Computed values

When NiAgCu2 (P2/m, No. 10) is calculated with BLYP, the mean atomic volume is 14 Å3/atom.
We ran HSE06 hybrid DFT on Zr6NiGa2 (P-62m) (at 4 GPa) and found that its lowest zone-center optical phonon frequency (negative if imaginary) is 110.0 cm-1.
When In2AlP2As (I-4m2) (+0.8% biaxial strain in the (001) plane) is calculated with PET-OMAD-S+D3(BJ) (machine-learned potential), the mean atomic volume is 24 Å3/atom.
When Ru2IrZn6Pd3 (Cmmm, No. 65) is calculated with DFT (PBEsol), the mean atomic volume is 13 Å3/atom.
When Ca4CdCuO6 (C2/m) is calculated with TPSS, the magnetization M is 0.1 μB/atom.
When Cu2CrO2 (P-3m1) is calculated with r2SCAN meta-GGA (remark: not the ground state), the magnetization M is 0.5 μB/atom.
We ran rVV10 on V2TiWS8 (Pmm2, No. 25) and found that its ΔHf is -1.0 eV/atom.
When HfCr2N (P4/nmm, No. 129) is calculated with DFT (PBEsol), the bulk modulus B is 266 GPa.